Computed values

## KInAs2O7 [P-1]
r²SCAN results
elastic constant (C44): 21.9 GPa
elastic constant (C55): 40.0 GPa
elastic constant (C66): 22.1 GPa
elastic constant (C14): 3.7 GPa
elastic constant (C15): -3.7 GPa
elastic constant (C16): -1.0 GPa